Computed values

1. Mn$_{2}$Cr(PO$_{4}$)$_{3}$ [#15]: r2SCAN+U electron effective mass m* 1.50 m0
2. Li$_{4}$(OH)$_{3}$Br [#11]: r2SCAN electron effective mass m* 0.56 m0
3. BaZnFe$_{6}$O$_{11}$ [#166]: r2SCAN+U electron effective mass m* 2.60 m0
4. NaPb$_{2}$CeS$_{4}$ [#10]: r2SCAN+rVV10 electron effective mass m* 4.50 m0
5. LiBiCu2F8 [I422]: r2SCAN electron effective mass m* 35.00 m0
6. Se2Br2 [P21/c]: r2SCAN+rVV10 electron effective mass m* 0.98 m0
7. NaNF [#14]: r2SCAN electron effective mass m* 3.50 m0
8. CuFeBr$_{2}$Cl$_{2}$ [#5]: r2SCAN+U+rVV10 electron effective mass m* 4.20 m0
9. Tl2VBr6 [C2/m]: r2SCAN+U+rVV10 electron effective mass m* 1.40 m0
10. Tl$_{3}$I$_{2}$Br [#71]: r2SCAN+rVV10 electron effective mass m* 0.34 m0
11. PbSe$_{2}$ [#205]: r2SCAN+rVV10 electron effective mass m* 0.85 m0
12. TaO$_{2}$ [#88]: r2SCAN electron effective mass m* 0.68 m0
13. Cs2CdTiS4 [Fddd]: r2SCAN+rVV10 electron effective mass m* 4.20 m0
14. CdAl$_{2}$SiO$_{6}$ [#15]: r2SCAN electron effective mass m* 0.46 m0
15. Ru$_{2}$HfSi [#225]: r2SCAN electron effective mass m* 0.73 m0
16. AgMg$_{2}$InS$_{4}$ [#8]: r2SCAN electron effective mass m* 0.25 m0